{"compound": "Sn2Mo3V3", "space_group": "R32", "system": "with the lattice vectors of V3Mo3Ge2", "method": "DFT-r2SCAN", "phonon resistivity ρ_ph perpendicular to c at T = 300 K [μΩ-cm]": 37.29, "300 K lattice-scattering resistivity along c [μΩ-cm]": 34.91, "electron-phonon coupling strength λ": 0.318, "electronic mean free path ℓ at 300 K [nm]": 5.484}
{"compound": "Ga2Sr", "space_group": "P6_3/mmc", "method": "DFT-PBEsol", "remark": "doubtful", "phonon resistivity ρ_ph perpendicular to c at T = 300 K [μΩ-cm]": 40.48}